Calculated properties

## CuScSi [No. 63]
DFT-r2SCAN results
mass density: 4.80 g cm⁻³
energy relative to competing phases: 224 meV per atom
E_coh: 4.67 eV atom⁻¹
density of states at the Fermi level: 0.37 per eV per atom
experiment: CuScSi (TiNiSi type, Pnma): density 4.81 g/cm³ (X-ray density, X-ray diffraction)

## Be3Pd4 [No. 139]
DFT-r2SCAN results
mass density: 9.22 g cm⁻³
energy relative to competing phases: -3 meV per atom
E_coh: 4.54 eV atom⁻¹
density of states at the Fermi level: 0.19 per eV per atom

## GaCuPd2 [No. 139]
DFT-r2SCAN results
mass density: 10.50 g cm⁻³
E_coh: 4.23 eV atom⁻¹
density of states at the Fermi level: 0.234 per eV per atom

## PbGe4Se5 [R3m]
r²SCAN+rVV10 results
mass density: 6.18 g cm⁻³
energy relative to competing phases: 67 meV per atom
E_coh: 3.55 eV atom⁻¹